DFT results

Ru diffusing along the Σ11 (113)[1-10] STGB of fcc Rh by r2SCAN meta-GGA (remark: this method missed its lab check; not relaxed in its magnetic state) => relative energy of the substitutional Ru–vacancy pair on Rh sites, referenced to the most stable Ru state there 1.53 eV